First-principles data

Within r2SCAN+rVV10, a surface Si atom (bonded to 3 Si, and to C of the adsorbate; 0.3 Å below the adsorbate-free surface's top heavy atom) beside reacted acetylacetone (enol) (split into C5H7O (on Si) and OH (on Si)) on bare Si(100) p(2×2) surface with tilted dimers (coverage 0.85 per nm²) (remark: other products may be lower) is found to have a minimum Si–Si bond length of 2.32 Å, a max. Si-Si bond distance of 2.46 Å and a silicon–carbon bond distance to the adsorbate of 1.88 Å.